With r2SCAN, we obtain for SrMgPt2In (I-4m2) a calculated Eg (with SOC) of 0.00 eV. Calculations on Al4Au8Ca (I4/mmm) with r2SCAN yield a calculated Eg (with SOC) of 0.00 eV.